When the (110) face of Al2InNi3 (No. 123) (6.2 Å slab) is calculated with DFT-PBEsol, the WF is 4.73 eV.

We ran WC on the (001) surface of Sc2Ti2Sn2N (I4/mmm) (14.7 Å film) and found that its WF is 3.30 eV.

When the (010) surface of Nb2C (Pnma) (4.6 Å film) is calculated with hybrid DFT (HSE06), the WF is 3.43 eV.

When the (11-20) face of Co3NiPt3 (No. 160) (6.6 Å slab) is calculated with GAM, the WF is 4.59 eV.